First-principles data

Formula; Symmetry; Case; Theory; Remark; Diffusion activation energy at the equilibrium vacancy concentration under Ru-rich conditions [eV]; Diffusion activation energy at the equilibrium vacancy concentration under Al-rich conditions [eV]
Al₃Ru₂; I4/mmm; silicon diffusion by exchange with a vacancy, initial Si substitution on the Ru sublattice with an Ru vacancy, most stable pair places Si on an Al site, chemical-potential bounds set by the pure elements or zero vacancy formation energy, no other compounds considered; RPBE on r2SCAN geometries; "the same calculation in r2SCAN missed its lab check; may not be converged with the cell's size; an upper bound; diffusion in real samples may be far faster"; 4.19; 2.50